First-principles data

HgPbBaO2Cl2 (Cm), at the lattice parameters of BaPbHgO2Br2 by TPSS (remark: doubtful) -> hole mass (harmonic mean over directions) 2.514 m_e